Computed values

## film of cubic MgAl2O4(110) on tetragonal Ba2CaWO6(112)
r2SCAN+rVV10 results
W_sep: 1.54 J/m²
d_min (film–substrate): 1.95 Å
potential step due to the interface dipole: 1.57 eV

## Ir3Bi gate on amorphous HfO2
r²SCAN results
remark: a learned potential made the glass; this method failed a lab check: effective work function on HfO₂
WF_eff: 4.27 eV

## BaHf0.25Ti0.75O3/Ba0.5Pb0.5Zr0.75Ge0.25O3 on BaHf0.25Ti0.75O3(001)
a dielectric-dependent hybrid + spin-orbit coupling results
remark: this method failed a lab check: barrier for electrons
conduction band offset (Ba0.5Pb0.5Zr0.75Ge0.25O3 relative to BaHf0.25Ti0.75O3): 1.58 eV

## film of hexagonal WN(10-10) on tetragonal SnF4(001)
r2SCAN+rVV10 results
remark: this method failed a lab check: work of separation
W_sep: 0.389 J/m²

## P-3m1 PtSe2(0001) on Pmc21 InGaN2(010) [wurtzite (10-10)]
r2SCAN+rVV10 with HSE06 band edges results
remark: this method failed a lab check: a barrier's change between two metals on one substrate
φBn: 0.592 eV
φBp: 1.00 eV

## Fm-3m LiF(100) on I4/mmm PbF4(001)
r2SCAN+rVV10 results
W_sep: 0.157 J/m²
d_min (film–substrate): 2.46 Å
potential step due to the interface dipole: -0.360 eV

## orthorhombic Co2Si(001) on a cubic GaSb(110) substrate
r2SCAN+rVV10 with HSE06 band edges results
remark: this method failed a lab check: a barrier's change between two metals on one substrate
φBn: 0.366 eV
φBp: 0.249 eV

## film of cubic SrS(100) on trigonal Ge2Sb2Te5(0001)
r2SCAN+rVV10 results
W_sep: 0.322 J/m²
d_min (film–substrate): 3.51 Å
potential step due to the interface dipole: -0.352 eV